Computed values

* Tc₂Pd₄N in No. 156: r2SCAN enthalpy of formation -0.01 eV atom⁻¹
* GeClF in No. 14: r2SCAN+rVV10 ω_max(Γ) without LO-TO splitting 451 1/cm, phonon frequency ω of the strongest Raman-active mode with 120 < ω < 400 cm⁻¹ 300 1/cm, scattering efficiency S of the strongest band at Raman shifts from 120 to 400 cm⁻¹ 609.4 10⁻⁹ per cm and steradian, total Raman scattering efficiency in the 120–400 cm⁻¹ range (excluding LO modes) 1066.1 10⁻⁹ per cm and steradian, Raman area ratio A_peak/A_total (strongest peak within 120–400 cm⁻¹ over full spectrum) 41 %
* Mg₂P₂Se₆ in No. 148: r2SCAN+rVV10 (remark: or more) electron effective mass in the heaviest direction 50 m_0, hole effective mass in the heaviest direction 50 m_0
* SrMg₅SbAs₃ in No. 156: r2SCAN+rVV10, averaged at 300 K average hole effective mass 0.77 m_0